Calculated properties

r2SCAN+rVV10 run on B2PN (Amm2) (remark: doubtful: the cell and its end members may not have kept one structure) finished: ΔH_mix relative to BN (Fmm2) and BP (Fmm2) = 426.7 meV/atom
RPA@r2SCAN run on B4PN3 (Imm2) (remark: doubtful: the cell and its end members may not have kept one structure) finished: ΔH_mix relative to BN (Fmm2) and BP (Fmm2) = 296.2 meV/atom
GFN1-xTB (tight binding) run on B4P3N (Imm2) (remark: doubtful: the cell and its end members may not have kept one structure) finished: ΔH_mix relative to BN (Fmm2) and BP (Fmm2) = 135.1 meV/atom